Relaxed structures from a DFT study of acetylacetone (enol) adsorbed on InP(100)-(2×2), ending in P dimers with one H each

They can include metastable forms and reference structures, such as a clean host or a free molecule. Learned potentials proposed many of the starting structures, and made any amorphous part.

A slab (C5H16In32O2P40), relaxed in r2SCAN+rVV10 with the first 36 atoms held:
95
Lattice="11.7716 0 0 0 11.7716 0 0 0 35" pbc="T T F"
H 9.888 3.954 5
H 4.827 4.875 5
H 4.002 9.84 5
H 10.713 10.761 5
P 0.841 0.858 5.992
P 7.988 2.084 5.992
P 6.727 6.744 5.992
P 2.102 7.97 5.992
P 9.548 3.659 6.342
P 5.167 5.169 6.342
P 3.662 9.545 6.342
P 11.052 11.055 6.342
In 8.865 0.208 7.516
In 11.735 2.735 7.516
In 6.096 2.969 7.502
In 8.619 5.86 7.502
In 2.979 6.093 7.516
In 5.849 8.621 7.516
In 0.21 8.854 7.502
In 2.733 11.746 7.502
P 4.414 1.472 8.81
P 10.3 7.357 8.81
P 1.472 4.414 8.851
P 7.357 10.3 8.851
P 7.357 4.414 9.139
P 1.472 10.3 9.139
P 10.3 1.472 9.177
P 4.414 7.357 9.177
In 0 0 10.48
In 5.886 0 10.48
In 2.943 2.943 10.48
In 8.829 2.943 10.48
In 0 5.886 10.48
In 5.886 5.886 10.48
In 2.943 8.829 10.48
In 8.829 8.829 10.48
P 4.468 4.346 11.944
P 10.251 4.483 11.947
P 4.362 10.368 11.944
P 1.539 1.42 11.955
P 7.291 1.522 11.955
P 7.426 7.307 11.957
P 1.403 7.409 11.961
P 10.351 10.233 11.95
In 0.016 2.969 13.255
In 2.935 5.861 13.255
In 5.897 8.855 13.253
In 8.819 11.751 13.259
In 2.977 0.015 13.579
In 5.86 2.935 13.581
In 8.851 5.887 13.583
In 11.745 8.823 13.589
P 10.295 1.485 14.621
P 4.428 7.349 14.616
P 1.502 4.388 14.68
P 7.337 10.321 14.679
P 7.357 4.412 15.123
P 1.478 10.309 15.122
P 4.418 1.471 15.166
P 10.296 7.352 15.175
In 11.712 0.257 16.325
In 3.018 8.585 16.318
In 8.889 2.7 16.358
In 2.74 2.995 16.431
In 0.26 5.818 16.353
In 5.822 6.121 16.357
In 8.575 8.896 16.362
In 6.126 11.74 16.417
P 11.056 3.661 17.53
P 3.641 5.212 17.541
P 5.161 9.544 17.535
P 9.579 11.04 17.516
P 8.031 0.831 17.905
P 0.833 2.087 17.895
P 2.085 6.774 17.875
P 6.723 7.98 17.888
H 6.009 3.222 18.195
O 4.943 2.213 18.44
O 6.702 3.934 18.492
H 9.935 10.716 18.847
H 10.726 3.986 18.869
H 3.982 4.922 18.885
H 4.799 9.824 18.876
C 4.894 2.237 19.704
C 6.619 3.94 19.807
H 4.063 0.317 20.027
H 2.905 1.634 20.095
H 7.33 5.904 20.111
H 8.563 4.654 20.206
C 3.918 1.337 20.387
C 5.729 3.11 20.453
C 7.532 4.892 20.478
H 4.009 1.364 21.471
H 5.677 3.121 21.531
H 7.424 4.861 21.559

A slab (C5H16In32O2P40), relaxed in r2SCAN+rVV10 with the first 36 atoms held:
95
Lattice="11.7716 0 0 0 11.7716 0 0 0 35" pbc="T T F"
H 9.888 3.954 5
H 4.827 4.875 5
H 4.002 9.84 5
H 10.713 10.761 5
P 0.841 0.858 5.992
P 7.988 2.084 5.992
P 6.727 6.744 5.992
P 2.102 7.97 5.992
P 9.548 3.659 6.342
P 5.167 5.169 6.342
P 3.662 9.545 6.342
P 11.052 11.055 6.342
In 8.865 0.208 7.516
In 11.735 2.735 7.516
In 6.096 2.969 7.502
In 8.619 5.86 7.502
In 2.979 6.093 7.516
In 5.849 8.621 7.516
In 0.21 8.854 7.502
In 2.733 11.746 7.502
P 4.414 1.472 8.81
P 10.3 7.357 8.81
P 1.472 4.414 8.851
P 7.357 10.3 8.851
P 7.357 4.414 9.139
P 1.472 10.3 9.139
P 10.3 1.472 9.177
P 4.414 7.357 9.177
In 0 0 10.48
In 5.886 0 10.48
In 2.943 2.943 10.48
In 8.829 2.943 10.48
In 0 5.886 10.48
In 5.886 5.886 10.48
In 2.943 8.829 10.48
In 8.829 8.829 10.48
P 4.467 4.346 11.944
P 10.25 4.483 11.947
P 4.361 10.368 11.944
P 1.538 1.42 11.955
P 7.29 1.523 11.955
P 7.426 7.307 11.957
P 1.402 7.409 11.961
P 10.351 10.233 11.95
In 0.014 2.969 13.255
In 2.934 5.861 13.255
In 5.896 8.855 13.253
In 8.818 11.751 13.259
In 2.976 0.015 13.579
In 5.859 2.935 13.581
In 8.849 5.887 13.583
In 11.744 8.824 13.589
P 10.293 1.485 14.621
P 4.426 7.349 14.616
P 1.499 4.388 14.679
P 7.335 10.321 14.68
P 7.355 4.412 15.123
P 1.476 10.309 15.122
P 4.416 1.472 15.166
P 10.294 7.353 15.174
In 11.709 0.257 16.325
In 3.015 8.585 16.317
In 8.885 2.7 16.358
In 2.736 2.995 16.43
In 0.257 5.818 16.352
In 5.819 6.12 16.358
In 8.572 8.897 16.361
In 6.122 11.739 16.418
P 11.052 3.663 17.53
P 3.637 5.212 17.541
P 5.159 9.543 17.535
P 9.576 11.04 17.516
P 8.028 0.831 17.906
P 0.829 2.088 17.894
P 2.081 6.774 17.875
P 6.721 7.98 17.888
H 5.98 3.197 18.196
O 4.916 2.186 18.445
O 6.67 3.913 18.489
H 9.933 10.717 18.848
H 10.723 3.988 18.869
H 3.976 4.921 18.885
H 4.795 9.823 18.875
C 4.864 2.217 19.709
C 6.583 3.926 19.804
H 4.066 0.289 20.063
H 2.881 1.584 20.077
H 7.282 5.896 20.101
H 8.524 4.655 20.2
C 3.893 1.315 20.395
C 5.696 3.098 20.453
C 7.49 4.887 20.471
H 3.963 1.367 21.479
H 5.641 3.115 21.531
H 7.383 4.861 21.552

A slab (C5H16In32O2P40), relaxed in r2SCAN+rVV10 with the first 36 atoms held:
95
Lattice="11.7716 0 0 0 11.7716 0 0 0 35" pbc="T T F"
H 9.888 3.954 5
H 4.827 4.875 5
H 4.002 9.84 5
H 10.713 10.761 5
P 0.841 0.858 5.992
P 7.988 2.084 5.992
P 6.727 6.744 5.992
P 2.102 7.97 5.992
P 9.548 3.659 6.342
P 5.167 5.169 6.342
P 3.662 9.545 6.342
P 11.052 11.055 6.342
In 8.865 0.208 7.516
In 11.735 2.735 7.516
In 6.096 2.969 7.502
In 8.619 5.86 7.502
In 2.979 6.093 7.516
In 5.849 8.621 7.516
In 0.21 8.854 7.502
In 2.733 11.746 7.502
P 4.414 1.472 8.81
P 10.3 7.357 8.81
P 1.472 4.414 8.851
P 7.357 10.3 8.851
P 7.357 4.414 9.139
P 1.472 10.3 9.139
P 10.3 1.472 9.177
P 4.414 7.357 9.177
In 0 0 10.48
In 5.886 0 10.48
In 2.943 2.943 10.48
In 8.829 2.943 10.48
In 0 5.886 10.48
In 5.886 5.886 10.48
In 2.943 8.829 10.48
In 8.829 8.829 10.48
P 4.465 4.346 11.947
P 10.248 4.482 11.944
P 10.354 10.232 11.944
P 4.364 10.367 11.95
P 1.541 1.419 11.961
P 7.289 1.522 11.957
P 7.425 7.306 11.955
P 1.405 7.409 11.955
In 0.01 2.968 13.255
In 2.929 5.859 13.255
In 5.897 8.849 13.258
In 8.819 11.745 13.253
In 2.971 0.005 13.589
In 5.865 2.941 13.583
In 8.856 5.893 13.581
In 11.739 8.814 13.579
P 10.289 1.479 14.615
P 4.421 7.343 14.62
P 1.443 4.441 14.68
P 7.379 10.279 14.679
P 7.36 4.416 15.124
P 1.467 10.291 15.122
P 4.42 1.475 15.174
P 10.299 7.357 15.166
In 11.699 0.243 16.317
In 3.006 8.571 16.325
In 8.896 2.707 16.357
In 2.686 3.01 16.352
In 0.206 5.834 16.432
In 5.828 6.129 16.358
In 8.591 8.86 16.416
In 6.142 11.704 16.362
P 11.077 3.617 17.541
P 3.662 5.166 17.529
P 5.138 9.56 17.516
P 9.555 11.055 17.535
P 7.994 0.849 17.887
P 0.861 2.054 17.874
P 2.115 6.74 17.895
P 6.686 7.997 17.905
H 8.715 5.615 18.197
O 9.788 6.626 18.438
O 8.028 4.901 18.499
H 4.782 9.883 18.848
H 10.736 3.904 18.885
H 3.993 4.84 18.868
H 9.918 10.775 18.875
C 9.847 6.597 19.702
C 8.125 4.891 19.813
H 10.718 8.506 19.998
H 7.428 2.922 20.117
H 0.069 7.163 20.117
H 6.188 4.163 20.226
C 10.83 7.49 20.383
C 7.223 3.931 20.488
C 9.018 5.72 20.454
H 9.081 5.705 21.531
H 10.721 7.488 21.465
H 7.34 3.958 21.568

A slab (C5H16In32O2P40), relaxed in r2SCAN+rVV10 with the first 36 atoms held:
95
Lattice="11.7716 0 0 0 11.7716 0 0 0 35" pbc="T T F"
H 9.888 3.954 5
H 4.827 4.875 5
H 4.002 9.84 5
H 10.713 10.761 5
P 0.841 0.858 5.992
P 7.988 2.084 5.992
P 6.727 6.744 5.992
P 2.102 7.97 5.992
P 9.548 3.659 6.342
P 5.167 5.169 6.342
P 3.662 9.545 6.342
P 11.052 11.055 6.342
In 8.865 0.208 7.516
In 11.735 2.735 7.516
In 6.096 2.969 7.502
In 8.619 5.86 7.502
In 2.979 6.093 7.516
In 5.849 8.621 7.516
In 0.21 8.854 7.502
In 2.733 11.746 7.502
P 4.414 1.472 8.81
P 10.3 7.357 8.81
P 1.472 4.414 8.851
P 7.357 10.3 8.851
P 7.357 4.414 9.139
P 1.472 10.3 9.139
P 10.3 1.472 9.177
P 4.414 7.357 9.177
In 0 0 10.48
In 5.886 0 10.48
In 2.943 2.943 10.48
In 8.829 2.943 10.48
In 0 5.886 10.48
In 5.886 5.886 10.48
In 2.943 8.829 10.48
In 8.829 8.829 10.48
P 4.465 4.346 11.947
P 10.247 4.483 11.944
P 10.353 10.233 11.943
P 1.54 1.42 11.961
P 7.289 1.522 11.958
P 7.424 7.306 11.955
P 1.405 7.409 11.955
P 4.364 10.368 11.95
In 0.009 2.968 13.255
In 2.929 5.86 13.255
In 5.897 8.85 13.258
In 8.818 11.746 13.253
In 2.971 0.006 13.589
In 5.865 2.942 13.584
In 8.855 5.894 13.581
In 11.739 8.815 13.578
P 10.288 1.48 14.616
P 4.421 7.344 14.62
P 1.443 4.44 14.679
P 7.379 10.279 14.68
P 7.36 4.417 15.125
P 1.466 10.292 15.121
P 4.42 1.476 15.175
P 10.299 7.358 15.165
In 11.699 0.244 16.317
In 3.004 8.572 16.324
In 8.894 2.708 16.359
In 2.685 3.011 16.353
In 0.204 5.834 16.429
In 5.827 6.13 16.358
In 8.591 8.86 16.417
In 6.142 11.704 16.362
P 11.076 3.617 17.541
P 3.66 5.168 17.53
P 5.137 9.56 17.516
P 9.555 11.056 17.535
P 7.993 0.848 17.889
P 0.86 2.054 17.875
P 2.111 6.742 17.893
P 6.686 7.997 17.905
H 8.708 5.603 18.197
O 9.771 6.619 18.428
O 8.023 4.888 18.504
H 4.781 9.883 18.848
H 10.737 3.908 18.885
H 3.99 4.844 18.869
H 9.92 10.777 18.875
C 9.83 6.604 19.692
C 8.119 4.889 19.818
H 10.628 8.538 20.008
H 7.428 2.92 20.139
H 0.042 7.244 20.051
H 6.184 4.158 20.238
C 10.8 7.519 20.362
C 7.221 3.932 20.502
C 9.007 5.729 20.452
H 10.728 7.488 21.447
H 9.069 5.724 21.53
H 7.339 3.969 21.582
